We ran DFT (r2SCAN) on a Ga atom (bonded to 4 O; 2.77 Å from the defect) at an O vacancy holding one H (charge +1; as H on metal; the missing O was bonded to 2 Ga and 1 Zn; nearest metals Ga at 1.7 Å, Zn at 1.8 Å, Ga at 2.8 Å, Zn at 3.4 Å and Ga at 3.7 Å) in amorphous InGaZnO4 of low density (5.24 g/cm³) (remark: such values missed their lab check; a learned potential made the glass; the structure isn't a minimum in HSE06; includes a lasting rearrangement of the glass) and found that its ⁷¹Ga quadrupole coupling C_Q (eQV_zz/h) is 12.1 MHz and its electric-field-gradient (EFG) asymmetry η is 0.21.